Calculated properties

| Formula | Space group | Case | Method | Strain energy per atom [meV/atom] | Mean in-plane normal stress in the tension-positive convention [GPa] |
|---|---|---|---|---|---|
| RbLaS2 | R-3m, No. 166 | +2% biaxial strain in the (0001) plane | PBE | 6.092 | 1.586 |